- the gas-phase reaction NbBr3 → NbBr2 + Br: a collision-limit estimate on ωB97M-V//PBE0-D3(BJ) (remark: not checked against measurements) log10 of the upper limit to the high-pressure-limit rate constant (s⁻¹) at 200 °C -22.1, log10 of the upper limit to the high-pressure-limit rate constant (s⁻¹) at 300 °C -15.4, log10 of the upper limit to the high-pressure-limit rate constant (s⁻¹) at 400 °C -10.7
- gas-phase reaction SnEt2 → SnEt + Et: a collision-limit estimate on r2SCAN-D4//PBE0-D3(BJ) (remark: not checked against measurements) log10 of the upper limit to the high-pressure-limit rate constant (s⁻¹) at 200 °C -1.4, log10 of the upper limit to the high-pressure-limit rate constant (s⁻¹) at 300 °C 2.3, log10 of the upper limit to the high-pressure-limit rate constant (s⁻¹) at 400 °C 4.9
- gas-phase reaction GaEt3(py) → GaEt3 + pyridine, py: pyridine: a collision-limit estimate on PBE0-D3(BJ) (remark: not checked against measurements) log10 of the upper limit to the high-pressure-limit rate constant (s⁻¹) at 200 °C 9.8, log10 of the upper limit to the high-pressure-limit rate constant (s⁻¹) at 300 °C 11.3, log10 of the upper limit to the high-pressure-limit rate constant (s⁻¹) at 400 °C 12.3
- gas-phase reaction TaCl5(NCMe) → TaCl5 + MeCN, NCMe: acetonitrile: a collision-limit estimate on CCSD(T)//PBE0-D3(BJ) (remark: not checked against measurements) log10 of the upper limit to the high-pressure-limit rate constant (s⁻¹) at 200 °C 9.2, log10 of the upper limit to the high-pressure-limit rate constant (s⁻¹) at 300 °C 10.7, log10 of the upper limit to the high-pressure-limit rate constant (s⁻¹) at 400 °C 11.8
- gas-phase reaction ZrCp(NH2)3 → ZrCp(NH2)2 + NH2: a collision-limit estimate on r2SCAN-D4//PBE0-D3(BJ) (remark: not checked against measurements) log10 of the upper limit to the high-pressure-limit rate constant (s⁻¹) at 200 °C -23.0, log10 of the upper limit to the high-pressure-limit rate constant (s⁻¹) at 300 °C -15.8, log10 of the upper limit to the high-pressure-limit rate constant (s⁻¹) at 400 °C -10.7
- gas-phase reaction CF3 → CF2 + F: a collision-limit estimate on CCSD(T)//PBE0-D3(BJ) (remark: not checked against measurements) log10 of the upper limit to the high-pressure-limit rate constant (s⁻¹) at 200 °C -21.1, log10 of the upper limit to the high-pressure-limit rate constant (s⁻¹) at 300 °C -14.4, log10 of the upper limit to the high-pressure-limit rate constant (s⁻¹) at 400 °C -9.7
- gas-phase reaction Mo(NH2)5 → Mo(NH2)4 + NH2: a collision-limit estimate on ωB97M(2)//PBE0-D3(BJ) (remark: not checked against measurements) log10 of the upper limit to the high-pressure-limit rate constant (s⁻¹) at 200 °C -11.3, log10 of the upper limit to the high-pressure-limit rate constant (s⁻¹) at 300 °C -6.4, log10 of the upper limit to the high-pressure-limit rate constant (s⁻¹) at 400 °C -3.1
- gas-phase reaction La(allyl)3 → La(allyl)2 + allyl: a collision-limit estimate on r2SCAN-D4//PBE0-D3(BJ) (remark: not checked against measurements) log10 of the upper limit to the high-pressure-limit rate constant (s⁻¹) at 200 °C -10.0, log10 of the upper limit to the high-pressure-limit rate constant (s⁻¹) at 300 °C -4.8, log10 of the upper limit to the high-pressure-limit rate constant (s⁻¹) at 400 °C -1.2
- gas-phase reaction [LaBr3]2 → 2 LaBr3: a collision-limit estimate on PBE0-D3(BJ) (remark: not checked against measurements) log10 of the upper limit to the high-pressure-limit rate constant (s⁻¹) at 200 °C -2.2, log10 of the upper limit to the high-pressure-limit rate constant (s⁻¹) at 300 °C 1.5, log10 of the upper limit to the high-pressure-limit rate constant (s⁻¹) at 400 °C 4.1
- gas-phase reaction BPhCl2 → BCl2 + Ph: a collision-limit estimate on PBE0-D3(BJ) (remark: not checked against measurements) log10 of the upper limit to the high-pressure-limit rate constant (s⁻¹) at 200 °C -33.8, log10 of the upper limit to the high-pressure-limit rate constant (s⁻¹) at 300 °C -24.5, log10 of the upper limit to the high-pressure-limit rate constant (s⁻¹) at 400 °C -17.9
- gas-phase reaction WCl3(OiPr)3 → WCl2(OiPr)3 + Cl: a collision-limit estimate on r2SCAN-D4//PBE0-D3(BJ) (remark: not checked against measurements; the functionals disagree widely) log10 of the upper limit to the high-pressure-limit rate constant (s⁻¹) at 200 °C -18.2, log10 of the upper limit to the high-pressure-limit rate constant (s⁻¹) at 300 °C -12.0, log10 of the upper limit to the high-pressure-limit rate constant (s⁻¹) at 400 °C -7.6
- gas-phase reaction CoCp(C4H6) → Co(C4H6) + Cp, C4H6: butadiene: a collision-limit estimate on ωB97M-V//PBE0-D3(BJ) (remark: not checked against measurements; unsure, as CCSD(T) disagrees; a ground state's spin is unsure) log10 of the upper limit to the high-pressure-limit rate constant (s⁻¹) at 200 °C -20.9, log10 of the upper limit to the high-pressure-limit rate constant (s⁻¹) at 300 °C -13.5, log10 of the upper limit to the high-pressure-limit rate constant (s⁻¹) at 400 °C -8.4